crystal & symmetry & functional & shear modulus [GPa] & Young's modulus E [GPa] \\
\hline
MnFe₆Al & Cmmm & r²SCAN & 72 & 188 \\